Q: What does PBE0-D3(BJ) on r2SCAN+rVV10 geometries give for the reaction Si-C + NH3 → Si-NH2 + H-C of one molecule with one Si-C bond in amorphous SiBCN (hydrogen content 8 at.%, cell composition Si28B24N54C8H10) (scission of one 1.93 Å bond chosen for its low-lying transition state, with 3 N and 1 C around the attacked silicon and 2 B and 2 Si around the leaving carbon, whose other bonds lie 95°, 112° and 129° from it) (remark: not checked against measurements; the glass is a bond-switching model; this glass's gap and easiest reactions may be those of defects)?
A: The energy of the molecule beside the bond before it reacts (relative to the free gas and the empty glass) is -0.88 eV.

Task: estimate the TASK result for O vacancy with 2 added F atoms near the amorphous Al2O3/amorphous InGaZn4O7 interface (0.2 Å into the a-Al2O3 from interface 1) (remark: one site in one model; a metastable level in HSE06; the glass itself may hold the carrier; the same calculation in HSE06 missed its lab check).
Answer: transition level above valence band of amorphous InGaZn4O7 (+1/0) 0.06 eV